Computed values

Compound & System & Method & Remark & Result \\
\hline
the reaction cyclo[CH(O)CHCHCHCH]* → (Cp)* + O* on Ir(100) & - & rev-vdW-DF2 & this method missed its lab check & forward barrier E$_a$,fwd, referenced to the adsorbed reactant 0.61 eV \\
reaction Rh(EtCp)(CO)2* → Rh(CO)2* + (EtCp)* on Rh(111) precovered with 10.2 H per nm² & 1.57 nm² surface supercell & RPBE//rev-vdW-DF2 & DFT didn't follow the whole path & forward barrier E$_a$,fwd, referenced to the adsorbed reactant 1.08 eV; E$_a$,app (from the gas-phase reactant) -0.01 eV; transition-state destabilisation relative to the clean surface, both energies referenced to the gas (positive = less stable) 0.47 eV \\